Computed values

NiCoF5 [Cc] by r2SCAN+U => theoretical density 4.49 g/cm^3, formation energy ΔE_cp relative to the most competing phases 54 meV atom⁻¹
TiTaNb [I4mm, no. 107] by r²SCAN => theoretical density 10.06 g/cm^3, atomisation energy per atom 6.28 eV per atom, DOS(E_F) 1.90 per eV per atom
RbAu [Fm-3m, no. 225] by r²SCAN => theoretical density 5.57 g/cm^3, atomisation energy per atom 2.33 eV per atom [lab value: RbAu (CsCl type, Pm-3m): density = 6.78 g/cm³]
cubic perovskite KNiF3 [Pm-3m, no. 221] by PBE => theoretical density 3.84 g/cm^3, atomisation energy per atom 4.02 eV per atom [lab value: density = 3.99 g/cm³ (perovskite)]